Simulation summary

At the PBEsol level, Al3P2As (Imm2) (+2% uniaxial strain along [001], other dimensions held) shows a static dielectric constant κ of 11.0. At the r2SCAN level, SnSi11 (C222) (-1.5% biaxial strain in the (001) plane) shows a calculated band-gap energy of 0.00 eV.